monoclinic SnSi$_5$Ge$_6$ [Cm] by GFN1-xTB (tight binding) → computed energy band gap 0.31 eV
orthorhombic ordered Ta$_{0.5}$Nb$_{0.5}$Sb [Imm2] by LDA → computed energy band gap 0.00 eV
SnGeSi14 [P-42m], -1.6% biaxial strain in the (001) plane by HSE06@PBE → computed energy band gap 0.75 eV
ZnSiN2 [P3m1] by r2SCAN0 → computed energy band gap 2.83 eV